First-principles data

DFT (r2SCAN) gives Si at the (10-13)[1-210] symmetric tilt grain boundary in hcp Ru (one solute atom per 0.67 nm²) (remark: this method missed its lab check) a segregation energy from a substitutional site in bulk Ru (negative if bound) (most stable site) of -0.70 eV.